Compound; Space group; System; Method; Remark; Substitution energy [eV]
Pd6GeSi2; P3, No. 143; Si-site Bi (site 1 of 2), site fraction 1/6; PBE; -; 1.72
Ga2InAsSb2; P3m1; Sn substituting for Sb (next to 1 Ga and 3 In), 1 in 8; LDA; doubtful: it includes the strain energy of another functional's geometry; 0.41